Computed values

Compound & Symmetry & System & Method & Result \\
\hline
cubic Zr-Co compound ZrCo$_{5}$ & F-43m & point defect Au$_{\mathrm{Co}}$ (16-fold site), sublattice concentration 1/20 & MN15-L & DOS near E$_{F}$ (about ±0.4 eV) 1.084 states/eV per atom; DOS spin polarization near E$_{F}$ -63.12 %; total magnetization of the cell 29.67 μ_B; largest local spin magnetic moment μ$_{spin}$ 2.141 μ_B \\
monoclinic Ba$_{6}$SSe$_{3}$Te$_{2}$ & C2/m & neutral point defect Ba$_{\mathrm{i}}$, relative to the pure elements, supercell of 36 atoms & DFT-r2SCAN & formation energy E$_{f}$ 2.5 eV \\